Computed values

Calculations on TiAgCuAl in #216 (at the lattice parameters of ScAgCuAl) with LDA yield an electronic density of states near the Fermi level (within about 0.2 eV) of 0.513 states/eV per atom and a mean Fermi velocity ⟨vF⟩ of 4.228 10⁵ m/s. With LDA, we obtain for W2FeB2 in #127 (ε_[001] = +1%, uniaxial) an electronic density of states near the Fermi level (within about 0.2 eV) of 0.589 states/eV per atom, a spin polarization ratio near the Fermi energy of -49.00 %, a maximum local spin moment of 1.251 μB, an energy relative to the unstrained structure of 1.181 meV/atom and an axial stress under uniaxial loading (tensile positive) of 2.789 GPa. Calculations on MoNiAg2Al6 in #38 (ε_[100] = -3%, uniaxial) with MS-PBEl yield an electronic density of states near the Fermi level (within about 0.2 eV) of 0.338 states/eV per atom. With r2SCAN, we obtain for Y4PSe2Te in #10 an electronic density of states near the Fermi level (within about 0.2 eV) of 0.373 states/eV per atom. Calculations on TbNiC2 in #38 with PBEsol+SOC yield an electronic density of states near the Fermi level (within about 0.2 eV) of 2.103 states/eV per atom, a maximum local spin moment of 5.685 μB and a highest atom-resolved orbital moment mL in absolute value of 1.638 μB. With r2SCAN, we obtain for A15 Cr3Ge an electronic density of states near the Fermi level (within about 0.2 eV) of 0.717 states/eV per atom. With revTPSS, we obtain for Rh7Sn3 in #12 (under 6 GPa pressure) an electronic density of states near the Fermi level (within about 0.2 eV) of 0.588 states/eV per atom. With PBEsol, we obtain for SrPtPb6 in #123 an electronic density of states near the Fermi level (within about 0.2 eV) of 0.507 states/eV per atom. With r2SCAN, we obtain for Nb4ZnC2As in #187 (biaxially strained by -1.5% in the (0001) plane) an electronic density of states near the Fermi level (within about 0.2 eV) of 0.348 states/eV per atom, an energy relative to the unstrained structure of 6.696 meV/atom and an average in-plane stress (tensile positive) of -4.701 GPa. Calculations on Mn5CoZn4 in #123 with r2SCAN yield an electronic density of states near the Fermi level (within about 0.2 eV) of 0.423 states/eV per atom, a spin polarization ratio near the Fermi energy of -25.61 %, an arithmetic mean of the Voigt and Reuss shear moduli of 58.35 GPa, a VRH Young's modulus of 147.1 GPa, an elastic stiffness c11 of 146.0 GPa and an elastic stiffness c12 of 76.81 GPa. With optB88-vdW, we obtain for TaPd2 in #71 an electronic density of states near the Fermi level (within about 0.2 eV) of 0.600 states/eV per atom, a mean Fermi velocity ⟨vF⟩ of 5.126 10⁵ m/s, an arithmetic mean of the Voigt and Reuss shear moduli of 75.72 GPa, a VRH Young's modulus of 202.9 GPa, a Poisson's ratio (Hill) of 0.340 and a speed of sound (longitudinal, polycrystalline) of 4.770 km s⁻¹. Calculations on Ta6PdPt in Pm-3 (+1.6% uniaxial strain along [111]) with TPSS yield an electronic density of states near the Fermi level (within about 0.2 eV) of 1.063 states/eV per atom.